* RbGdIn2I6 in R3: r2SCAN meta-GGA magnetic moment 0.70 Bohr magnetons per atom
* Zr2WC2 in R3m: DFT (PBEsol) (remark: without LO-TO splitting) maximum zone-center phonon frequency (no LO-TO splitting) 615 1/cm
* CsAg2CeCl6 in R3, in the unit cell of CsNa2CeCl6: MACE-MPA-0 (machine-learned potential) lowest optical phonon frequency at Γ (imaginary shown as negative) -48.18 1/cm
* HfSn2S4Se2 in Cm, +1.2% biaxial strain parallel to (001): HSE06+D3(BJ) calculated direct gap Eg,dir 1.501 eV, E_strain 3.068 meV per atom, average of the two in-plane principal stresses (tension taken as positive) 1.768 GPa